When Bi2HgInP2 in Pm, monoclinic (same cell size and shape as InHgBi2As2) is calculated with PET-OMat-S (machine-learned potential) (remark: without LO-TO splitting), the highest optical phonon frequency at Γ is 209 1/cm.